Computed values

ScTi₄N₅ [C2/m, #12], spin-orbit: if heavy by r2SCAN meta-GGA -> Allen-Dynes logarithmic average frequency ωln (r2SCAN, any SOC correction included) 33.4 meV, clean-limit λL (r2SCAN, SOC-corrected where applicable) 47 nm, clean-limit coherence length (r2SCAN, with any SOC correction) 79 nm, r2SCAN pairing gap variation over the Fermi surface, with spin-orbit correction if any 51 %, r2SCAN λ⟨ω²⟩ with spin-orbit correction where applied 1057 meV²
greenockite (CdS) by HSE06 hybrid DFT -> calculated E_gap 2.23 eV; vs expt.: band gap 2.4 eV (greenockite)
MgTi₃Co₄ [R-3m, #166] by r2SCAN meta-GGA -> G-modulus 91 GPa, Young's modulus of elasticity 226 GPa
rhombohedral Ba₂BiSbO₆ by r2SCANh -> ion-clamped dielectric constant 4.64, lowest zone-center optical phonon frequency 27 cm⁻¹, highest optical phonon frequency for q → 0 including the nonanalytic term 706 cm⁻¹
Sc2ZrCo9 [R-3m], (11-26) surface by r2SCAN meta-GGA -> vacuum work function 4.08 eV
Rh₂Sn₃S₃ [R-3, #148] by r2SCAN meta-GGA -> r2SCAN-BTE phonon thermal conductivity at 300 K, maximised over all directions 9.50 W/(m K)
SrPd₂Ge₂ [I4/mmm, #139] by phonons alone in r2SCAN, at 300 K -> r2SCAN electron mean free path at 300 K 4.2 nm
Fe₃Co₂ [R-3m, #166] by r2SCAN meta-GGA -> total magnetic moment per atom 2.43 μ_B/atom